crystal  case  theory  remark  result
thermal atomic layer deposition of Ru on Ru(0001) from Ru(chd)(CO)₃ and HCHO, with the metal precursor dosed first  doses: 10 Pa for 2 s then 100 Pa for 10 s, with 5 s purges, chd: 1,3-cyclohexadiene  a mean-field microkinetic model on RPBE//rev-vdW-DF2 (worse than guessing on published processes)  this model missed its lab check; the model has no sink for the precursor's carbon, so any that stays limits growth; unlimited, CVD-like growth from an endless supply of gas, with solid C favoured  net Ru deposition per ALD cycle at 100 °C 0.32 atoms/nm²; net Ru deposition per ALD cycle at 200 °C 150 atoms/nm²; net Ru deposition per ALD cycle at 300 °C 1600 atoms/nm²
thermal ALD of RuSi on Ru/Si-terminated CsCl-type RuSi(110) from Ru(acac)2(CO)2, then SiH4  doses: 10 Pa for 2 s then 100 Pa for 10 s, with 5 s purges, acac: acetylacetonate  a mean-field microkinetic model on optB88-vdW//rev-vdW-DF2 (worse than guessing on published processes)  this model missed its lab check; the model has no sink for the precursor's carbon, so any that stays limits growth; saturation is unsure, as dense layers rebuild the surface; no growth of RuSi, with solid SiO2 favoured; that may be false, as this functional puts deposition too far uphill  net Ru deposition per ALD cycle at 100 °C 0.00 atoms/nm²; net Si deposition per ALD cycle at 100 °C 0.00 atoms/nm²; net Ru deposition per ALD cycle at 200 °C 0.00 atoms/nm²; net Si deposition per ALD cycle at 200 °C 0.00 atoms/nm²; net Ru deposition per ALD cycle at 300 °C 0.00 atoms/nm²; net Si deposition per ALD cycle at 300 °C 0.00 atoms/nm²